Simulation summary

* cubic BAs, P_B, neutral: HSE06 (remark: rough, as its electronic state depends on the k-points; the force constants are rough) spring constant along the P–As axis for each of the 4 nearest As atoms 6.7 eV/Å²